Calculated properties

compound, space group, case, method, remark, E_f [eV]
barium palladium zinc arsenide Ba2Pd4ZnAs3, P-4m2, "As_Pd^0 defect (site 1 of 3), supercell size: 30 atoms, reference: pure elements", SevenNet-0 (machine-learned potential), -, 0.81
intermetallic Pt2Ni3CuAl6, Amm2, "Vac_Al^0 defect (next to 6 Al, 4 Ni and 4 Pt), supercell size: 24 atoms, reference: pure elements", hybrid DFT (HSE06), doubtful: it includes the strain energy of another functional's geometry, 2.14